DFT results

Formula; Symmetry; Functional; Mean Fermi velocity [10⁵ m/s]
hexagonal HfPo; P63/mmc; r2SCAN+SOC; 2.264